{"compound": "MgZn2SSe2", "space_group": "#44", "method": "PBEsol", "calculated electronic band gap [eV]": 1.69}
{"compound": "GaGe2Bi", "space_group": "I-42d", "system": "(110) surface, 4.2 Å film", "method": "WC", "E_vac − EF [eV]": 4.35}
{"compound": "Ba2GaSe", "space_group": "#11", "method": "r2SCAN", "a-axis lattice constant [Å]": 4.777, "b [Å]": 4.544, "unit-cell parameter c [Å]": 13.91, "density [g cm⁻³]": 4.728, "average distance from each atom to its closest neighbor [Å]": 3.138, "mean interatomic distance between gallium and its 2 nearest neighbouring atoms [Å]": 2.650}
{"compound": "Na2UO4", "space_group": "Pbam", "system": "(100) surface, 14.2 Å film", "method": "r2SCAN+D3(BJ)+SOC", "calculated electronic band gap [eV]": 1.56}